Relaxed structures from a DFT study of Ru at the Σ5 (001) twist grain boundary in fcc Ir

They can include metastable forms and reference structures, such as a clean host or a free molecule. Learned potentials proposed many of the starting structures, and made any amorphous part.

A periodic cell (Ir139Ru), relaxed in r2SCAN with the first 20 atoms held:
140
Lattice="6.0794 6.0794 0 -6.0794 6.0794 0 -1.2228 -2.4329 27.4378" pbc="T T T"
Ir -0.001 0.001 0.864
Ir -0.001 6.08 0.864
Ir -1.23 2.445 1.172
Ir 1.23 3.635 1.172
Ir -2.444 4.85 1.172
Ir 3.635 4.849 1.172
Ir -3.634 7.31 1.171
Ir 2.445 7.31 1.171
Ir -1.23 8.524 1.172
Ir 1.23 9.714 1.172
Ir -1.815 -0.624 26.271
Ir -0.621 1.839 26.271
Ir -3.026 3.052 26.274
Ir 3.053 3.052 26.274
Ir -5.492 4.243 26.271
Ir 0.587 4.243 26.271
Ir -1.815 5.455 26.271
Ir -0.621 7.919 26.271
Ir -4.259 6.686 26.572
Ir 1.82 6.686 26.572
Ir 0.607 1.812 3.001
Ir -3.039 3.041 3.041
Ir 3.041 3.041 3.041
Ir -0.604 4.269 3.002
Ir -4.266 5.475 3.003
Ir 1.814 5.474 3.003
Ir -1.809 6.687 3.002
Ir 4.27 6.687 3.003
Ir 0.607 7.891 3.001
Ir -0.604 10.349 3.002
Ir 0.003 0.003 4.943
Ir -1.204 2.437 4.942
Ir 1.207 3.647 4.941
Ir -2.432 4.878 4.94
Ir 3.648 4.877 4.94
Ir 0.003 6.081 4.943
Ir -3.641 7.287 4.941
Ir 2.437 7.286 4.94
Ir -1.202 8.516 4.941
Ir 1.206 9.729 4.942
Ir 0.626 1.825 6.864
Ir -3.035 3.042 6.862
Ir 3.043 3.044 6.865
Ir -0.618 4.262 6.863
Ir -4.256 5.46 6.864
Ir 1.825 5.461 6.865
Ir -1.818 6.706 6.862
Ir 4.262 6.704 6.864
Ir 0.626 7.904 6.864
Ir -0.62 10.341 6.865
Ir 0.002 0.003 8.785
Ir -1.199 2.442 8.782
Ir 1.209 3.65 8.787
Ir -2.431 4.88 8.786
Ir 3.649 4.879 8.787
Ir 0.001 6.086 8.781
Ir -3.643 7.286 8.784
Ir 2.438 7.287 8.787
Ir -1.2 8.519 8.788
Ir 1.212 9.726 8.781
Ir -1.809 0.605 10.733
Ir 0.611 1.817 10.723
Ir -3.035 3.042 10.681
Ir 3.048 3.053 10.694
Ir -0.598 4.275 10.725
Ir -4.266 5.478 10.721
Ir 1.824 5.475 10.739
Ir -1.808 6.691 10.723
Ir 0.609 7.897 10.723
Ir -0.614 10.363 10.745
Ru 3.641 4.854 12.541
Ir -1.228 2.447 12.554
Ir -4.844 3.644 12.55
Ir 1.244 3.641 12.552
Ir -2.443 4.85 12.55
Ir -3.622 7.32 12.557
Ir 2.452 7.319 12.553
Ir -1.227 8.534 12.555
Ir -0.002 -0.003 12.845
Ir 0.014 6.074 12.849
Ir -3.048 3.037 14.59
Ir 3.034 3.034 14.59
Ir -0.607 1.8 14.889
Ir -5.497 4.266 14.887
Ir 0.589 4.264 14.888
Ir -1.813 5.482 14.886
Ir 4.259 5.471 14.867
Ir -4.283 6.67 14.882
Ir 1.8 6.666 14.878
Ir -0.607 7.88 14.891
Ir -2.442 1.219 16.717
Ir 1.221 2.425 16.716
Ir -1.235 3.641 16.712
Ir -3.657 4.848 16.716
Ir 2.425 4.849 16.717
Ir -2.442 7.297 16.72
Ir 1.222 8.505 16.713
Ir -1.238 9.722 16.71
Ir -0.008 -0.004 16.756
Ir -0.005 6.075 16.759
Ir -3.048 3.034 18.649
Ir -1.843 -0.609 18.654
Ir -0.613 1.829 18.654
Ir 3.031 3.035 18.65
Ir -5.481 4.241 18.654
Ir 0.599 4.24 18.655
Ir -1.843 5.47 18.655
Ir -4.253 6.679 18.662
Ir 1.828 6.68 18.661
Ir -0.612 7.908 18.654
Ir -0.005 -0.011 20.585
Ir -2.432 1.222 20.578
Ir -4.876 2.419 20.578
Ir 1.203 2.419 20.579
Ir -1.223 3.652 20.571
Ir -3.654 4.859 20.578
Ir 2.426 4.86 20.578
Ir -0.005 6.069 20.585
Ir -2.433 7.301 20.577
Ir -1.224 9.731 20.571
Ir -1.827 -0.6 22.502
Ir -0.616 1.812 22.502
Ir -3.056 3.04 22.495
Ir 3.023 3.04 22.495
Ir -5.465 4.249 22.502
Ir 0.614 4.25 22.502
Ir -1.828 5.48 22.502
Ir -4.26 6.685 22.507
Ir 1.819 6.685 22.507
Ir -0.616 7.891 22.502
Ir 0.007 0 24.444
Ir -2.45 1.214 24.442
Ir -4.865 2.422 24.44
Ir 1.214 2.422 24.44
Ir -1.222 3.644 24.399
Ir -3.651 4.872 24.438
Ir 2.428 4.872 24.438
Ir 0.007 6.08 24.444
Ir -2.45 7.294 24.442
Ir -1.222 9.724 24.399

A periodic cell (Ir139Ru), relaxed in r2SCAN with the first 20 atoms held:
140
Lattice="6.0794 6.0794 0 -6.0794 6.0794 0 -1.2228 -2.4329 27.4378" pbc="T T T"
Ir -0.001 0.001 0.864
Ir -0.001 6.08 0.864
Ir -1.23 2.445 1.172
Ir 1.23 3.635 1.172
Ir -2.444 4.85 1.172
Ir 3.635 4.849 1.172
Ir -3.634 7.31 1.171
Ir 2.445 7.31 1.171
Ir -1.23 8.524 1.172
Ir 1.23 9.714 1.172
Ir -1.815 -0.624 26.271
Ir -0.621 1.839 26.271
Ir -3.026 3.052 26.274
Ir 3.053 3.052 26.274
Ir -5.492 4.243 26.271
Ir 0.587 4.243 26.271
Ir -1.815 5.455 26.271
Ir -0.621 7.919 26.271
Ir -4.259 6.686 26.572
Ir 1.82 6.686 26.572
Ir 0.607 1.81 3.001
Ir -3.038 3.04 3.041
Ir 3.041 3.04 3.041
Ir -0.602 4.268 3.002
Ir -4.265 5.473 3.003
Ir 1.815 5.473 3.003
Ir -1.809 6.685 3.002
Ir 4.27 6.685 3.003
Ir 0.608 7.889 3.002
Ir -0.603 10.347 3.002
Ir 0.003 -0.001 4.943
Ir -1.2 2.434 4.941
Ir 1.208 3.643 4.942
Ir -2.429 4.875 4.941
Ir 3.648 4.875 4.94
Ir 0.004 6.079 4.943
Ir -3.641 7.283 4.94
Ir 2.439 7.285 4.942
Ir -1.201 8.513 4.94
Ir 1.208 9.725 4.941
Ir 0.629 1.821 6.862
Ir -3.035 3.037 6.862
Ir 3.046 3.039 6.865
Ir -0.618 4.258 6.864
Ir -4.253 5.456 6.865
Ir 1.826 5.456 6.865
Ir -1.816 6.701 6.864
Ir 4.264 6.699 6.863
Ir 0.627 7.9 6.864
Ir -0.618 10.336 6.865
Ir 0.009 0.002 8.781
Ir -1.197 2.432 8.786
Ir 1.208 3.645 8.784
Ir -2.431 4.87 8.781
Ir 3.652 4.873 8.787
Ir 0.005 6.08 8.785
Ir -3.637 7.282 8.788
Ir 2.444 7.281 8.783
Ir -1.198 8.512 8.787
Ir 1.21 9.723 8.787
Ir -1.804 0.602 10.724
Ir 0.614 1.81 10.724
Ir -3.034 3.038 10.681
Ir 3.057 3.034 10.694
Ir -0.598 4.27 10.723
Ir -4.26 5.473 10.722
Ir 1.819 5.471 10.722
Ir -1.796 6.697 10.744
Ir 0.607 7.891 10.735
Ir -0.602 10.338 10.741
Ir -2.436 4.846 12.55
Ru -1.22 8.519 12.542
Ir -1.223 2.444 12.551
Ir -4.837 3.635 12.551
Ir 1.243 3.63 12.555
Ir 3.64 4.838 12.552
Ir -3.618 7.312 12.557
Ir 2.453 7.313 12.555
Ir 0.002 -0.011 12.849
Ir 0.004 6.085 12.844
Ir -3.049 3.042 14.59
Ir 3.028 3.039 14.591
Ir -0.608 1.807 14.891
Ir -5.499 4.27 14.883
Ir 0.584 4.274 14.886
Ir -1.818 5.491 14.884
Ir 4.26 5.485 14.886
Ir -4.287 6.678 14.884
Ir 1.793 6.677 14.883
Ir -0.618 7.894 14.872
Ir -2.446 1.225 16.718
Ir 1.218 2.433 16.718
Ir -1.239 3.649 16.71
Ir -3.659 4.856 16.716
Ir 2.419 4.857 16.719
Ir -2.445 7.308 16.715
Ir 1.219 8.512 16.714
Ir -1.238 9.726 16.711
Ir -0.01 0.001 16.759
Ir -0.01 6.084 16.756
Ir -3.051 3.041 18.649
Ir -1.845 -0.604 18.655
Ir -0.616 1.835 18.654
Ir 3.029 3.041 18.65
Ir -5.483 4.246 18.654
Ir 0.596 4.247 18.654
Ir -1.845 5.476 18.654
Ir -4.255 6.685 18.662
Ir 1.824 6.686 18.662
Ir -0.615 7.914 18.654
Ir -0.006 -0.006 20.585
Ir -2.434 1.226 20.578
Ir -4.878 2.423 20.579
Ir 1.201 2.424 20.578
Ir -1.227 3.656 20.57
Ir -3.656 4.865 20.578
Ir 2.424 4.865 20.578
Ir -0.007 6.073 20.585
Ir -2.434 7.305 20.578
Ir -1.225 9.735 20.571
Ir -1.828 -0.597 22.502
Ir -0.617 1.815 22.502
Ir -3.057 3.043 22.495
Ir 3.022 3.043 22.495
Ir -5.467 4.253 22.502
Ir 0.613 4.253 22.502
Ir -1.829 5.482 22.502
Ir -4.261 6.688 22.506
Ir 1.818 6.688 22.507
Ir -0.618 7.894 22.502
Ir 0.006 0.001 24.444
Ir -2.451 1.215 24.442
Ir -4.866 2.423 24.439
Ir 1.213 2.423 24.439
Ir -1.223 3.646 24.399
Ir -3.652 4.873 24.439
Ir 2.427 4.873 24.438
Ir 0.006 6.081 24.444
Ir -2.451 7.295 24.442
Ir -1.223 9.725 24.399

A slab (Ir139Ru), relaxed in r2SCAN with the first 20 atoms held:
140
Lattice="6.0794 6.0794 0 -6.0794 6.0794 0 0 0 38.07" pbc="T T F"
Ir -0.622 1.843 17.868
Ir -3.026 3.053 17.868
Ir 3.053 3.053 17.868
Ir 0.588 4.247 17.868
Ir -1.816 5.457 17.868
Ir 4.263 5.458 17.868
Ir -0.622 7.922 17.868
Ir 0.588 10.327 17.868
Ir -4.258 6.689 18.172
Ir 1.821 6.69 18.172
Ir -1.219 3.65 19.899
Ir -1.219 9.73 19.899
Ir 0.013 1.208 20.204
Ir 2.418 2.418 20.204
Ir -4.856 4.882 20.204
Ir 1.223 4.883 20.204
Ir -2.451 6.092 20.204
Ir 3.628 6.093 20.204
Ir 0.013 7.287 20.204
Ir 2.418 8.497 20.204
Ir -0.603 1.827 6.503
Ir 3.048 3.048 6.503
Ir 0.606 4.263 6.503
Ir -1.831 5.473 6.503
Ir 4.258 5.464 6.503
Ir -4.257 6.69 6.501
Ir 1.823 6.69 6.502
Ir -0.613 7.915 6.504
Ir 3.039 9.116 6.503
Ir 0.597 10.331 6.503
Ir 1.223 2.439 8.314
Ir -1.217 3.65 8.312
Ir -3.657 4.861 8.314
Ir 2.44 4.863 8.315
Ir -0.007 6.09 8.314
Ir -2.43 7.307 8.314
Ir 3.652 7.289 8.314
Ir 1.206 8.517 8.316
Ru -1.217 9.729 8.297
Ir -0.004 12.152 8.314
Ir 4.257 5.466 10.246
Ir -0.612 7.913 10.246
Ir -3.033 9.124 10.246
Ir 0.599 10.335 10.246
Ir -0.608 1.824 10.251
Ir 0.607 4.26 10.251
Ir -1.827 5.476 10.251
Ir -4.257 6.69 10.257
Ir 1.822 6.69 10.257
Ir 3.037 9.119 10.251
Ir 1.205 2.432 12.183
Ir -1.218 3.65 12.171
Ir -3.64 4.868 12.183
Ir 2.438 4.867 12.179
Ir 0.001 6.072 12.183
Ir -2.435 7.306 12.178
Ir 3.643 7.307 12.183
Ir 1.206 8.513 12.179
Ir -1.218 9.729 12.172
Ir -0.001 12.153 12.178
Ir -0.612 1.816 14.096
Ir 3.027 3.045 14.095
Ir 0.617 4.255 14.096
Ir -1.824 5.484 14.096
Ir 4.256 5.483 14.096
Ir -4.258 6.69 14.101
Ir 1.821 6.69 14.101
Ir -0.613 7.896 14.096
Ir 3.026 9.124 14.096
Ir 0.616 10.334 14.095
Ir 1.214 2.425 16.035
Ir -1.219 3.65 15.995
Ir -3.652 4.875 16.035
Ir 2.428 4.877 16.036
Ir -6.071 6.083 16.036
Ir 0.008 6.083 16.036
Ir -2.446 7.297 16.036
Ir 3.634 7.297 16.035
Ir 1.214 8.503 16.036
Ir -1.219 9.73 15.996
Ir -1.825 1.838 22.036
Ir 0.595 3.042 22.036
Ir -3.033 4.258 22.036
Ir 3.047 4.258 22.036
Ir -0.613 5.462 22.036
Ir -1.825 7.918 22.036
Ir 0.595 9.122 22.036
Ir -0.613 11.542 22.036
Ir -4.259 6.69 22.077
Ir 1.821 6.69 22.077
Ir -0.014 1.216 23.976
Ir 2.427 2.445 23.975
Ir -1.219 3.65 23.971
Ir 1.215 4.856 23.975
Ir -2.424 6.085 23.976
Ir 3.655 6.085 23.976
Ir -0.014 7.295 23.976
Ir 2.427 8.524 23.975
Ir -1.219 9.73 23.971
Ir 1.215 10.935 23.975
Ir 0.604 3.035 25.891
Ir -3.041 4.265 25.891
Ir 3.038 4.266 25.891
Ir -0.604 5.473 25.891
Ir -4.258 6.69 25.899
Ir 1.821 6.69 25.899
Ir -1.834 7.907 25.891
Ir 4.246 7.907 25.891
Ir 0.604 9.115 25.891
Ir -0.604 11.552 25.891
Ir -0.003 1.219 27.821
Ir 2.429 2.435 27.82
Ir -1.219 3.65 27.814
Ir -4.867 4.866 27.82
Ir 1.213 4.866 27.82
Ir -2.434 6.082 27.821
Ir 3.645 6.082 27.821
Ir -0.003 7.298 27.821
Ir 2.429 8.514 27.82
Ir -1.219 9.73 27.815
Ir -1.824 1.827 29.76
Ir 0.605 3.044 29.759
Ir -3.042 4.256 29.759
Ir 3.038 4.256 29.759
Ir -0.613 5.474 29.76
Ir 5.467 5.474 29.76
Ir -4.258 6.69 29.761
Ir 1.821 6.69 29.761
Ir -1.824 7.906 29.76
Ir 0.605 9.124 29.759
Ir -0.002 1.218 31.576
Ir 2.428 2.434 31.576
Ir -1.219 3.65 31.578
Ir -4.865 4.866 31.576
Ir 1.214 4.866 31.576
Ir -2.435 6.083 31.576
Ir 3.644 6.083 31.576
Ir -0.002 7.298 31.576
Ir 2.428 8.514 31.576
Ir -1.218 9.73 31.578

A slab (Ir139Ru), relaxed in r2SCAN with the first 20 atoms held:
140
Lattice="6.0794 6.0794 0 -6.0794 6.0794 0 0 0 38.07" pbc="T T F"
Ir -0.622 1.843 17.868
Ir -3.026 3.053 17.868
Ir 3.053 3.053 17.868
Ir 0.588 4.247 17.868
Ir -1.816 5.457 17.868
Ir 4.263 5.458 17.868
Ir -0.622 7.922 17.868
Ir 0.588 10.327 17.868
Ir -4.258 6.689 18.172
Ir 1.821 6.69 18.172
Ir -1.219 3.65 19.899
Ir -1.219 9.73 19.899
Ir 0.013 1.208 20.204
Ir 2.418 2.418 20.204
Ir -4.856 4.882 20.204
Ir 1.223 4.883 20.204
Ir -2.451 6.092 20.204
Ir 3.628 6.093 20.204
Ir 0.013 7.287 20.204
Ir 2.418 8.497 20.204
Ir -0.611 1.827 6.494
Ir -3.043 3.043 6.494
Ir 3.036 3.043 6.494
Ir 0.605 4.257 6.494
Ir -1.827 5.473 6.494
Ir 4.252 5.473 6.494
Ir -4.259 6.69 6.492
Ir 1.82 6.69 6.492
Ir -0.611 7.906 6.494
Ir 0.605 10.336 6.494
Ir -0.003 0.004 8.309
Ir 1.215 2.434 8.31
Ir -1.219 3.65 8.307
Ir -3.653 4.866 8.31
Ir 2.426 4.866 8.31
Ir -0.003 6.084 8.309
Ir -2.435 7.296 8.309
Ir 3.644 7.296 8.309
Ir 1.215 8.513 8.31
Ir -1.219 9.73 8.308
Ir -0.611 1.826 10.249
Ir 3.037 3.042 10.248
Ir 0.605 4.259 10.248
Ir -1.827 5.474 10.249
Ir 4.252 5.474 10.249
Ir -0.611 7.905 10.249
Ir 3.037 9.121 10.248
Ir 0.605 10.338 10.248
Ir -4.259 6.69 10.255
Ir 1.82 6.69 10.255
Ir 1.206 2.433 12.179
Ir -1.219 3.65 12.171
Ir -3.644 4.867 12.179
Ir 2.435 4.867 12.179
Ir -0.002 6.075 12.179
Ir -2.437 7.305 12.179
Ir 3.643 7.305 12.179
Ir 1.206 8.512 12.179
Ir -1.219 9.73 12.171
Ir -0.002 12.154 12.179
Ir -0.613 1.816 14.096
Ir 3.025 3.045 14.095
Ir 0.616 4.255 14.095
Ir -1.825 5.484 14.096
Ir 4.254 5.484 14.096
Ir -4.259 6.69 14.1
Ir 1.82 6.69 14.1
Ir -0.613 7.896 14.096
Ir 3.025 9.125 14.095
Ir 0.616 10.334 14.095
Ir 1.214 2.424 16.035
Ir -1.219 3.65 15.995
Ir -3.652 4.876 16.035
Ir 2.427 4.876 16.035
Ir -6.072 6.083 16.036
Ir 0.008 6.083 16.036
Ir -2.446 7.297 16.036
Ir 3.633 7.297 16.036
Ir 1.214 8.503 16.035
Ir -1.219 9.73 15.995
Ir -1.825 1.838 22.036
Ir 0.595 3.042 22.036
Ir -3.033 4.258 22.037
Ir 3.046 4.258 22.036
Ir -0.613 5.462 22.036
Ir -1.825 7.917 22.036
Ir 0.595 9.122 22.036
Ir -0.613 11.541 22.036
Ir -4.259 6.69 22.077
Ir 1.82 6.691 22.077
Ir -0.014 1.214 23.977
Ir 2.425 2.444 23.976
Ir -1.218 3.65 23.971
Ir 1.215 4.857 23.977
Ir -2.425 6.085 23.976
Ir 3.655 6.085 23.976
Ir -0.014 7.296 23.976
Ir 2.428 8.524 23.977
Ir -1.221 9.729 23.972
Ir 1.215 10.935 23.975
Ir 0.603 3.035 25.893
Ir -3.042 4.266 25.893
Ir 3.038 4.264 25.89
Ir -0.605 5.473 25.893
Ir -4.258 6.69 25.901
Ir 1.819 6.689 25.898
Ir -1.834 7.906 25.893
Ir 4.244 7.909 25.891
Ir 0.604 9.114 25.893
Ir -0.603 11.553 25.891
Ir -0.007 1.22 27.817
Ir 2.43 2.432 27.824
Ir -1.22 3.652 27.817
Ir -4.865 4.867 27.823
Ir 1.215 4.864 27.817
Ir -2.435 6.082 27.821
Ir 3.645 6.082 27.821
Ir -0.006 7.297 27.824
Ir 2.427 8.511 27.817
Ir -1.218 9.732 27.811
Ir -1.825 1.826 29.756
Ir 0.604 3.044 29.751
Ir -3.036 4.272 29.778
Ir 3.037 4.257 29.755
Ir -0.629 5.481 29.778
Ir 5.466 5.474 29.756
Ir -4.243 6.683 29.779
Ir 1.821 6.69 29.757
Ir -1.831 7.891 29.778
Ir 0.604 9.124 29.751
Ir 0.004 1.214 31.577
Ir 2.422 2.443 31.572
Ir -1.214 3.641 31.574
Ir 1.207 4.87 31.576
Ru -2.436 6.083 31.578
Ir 3.644 6.082 31.573
Ir 0.007 7.303 31.573
Ir 2.432 8.52 31.576
Ir -1.223 9.724 31.578
Ir 1.204 10.94 31.572
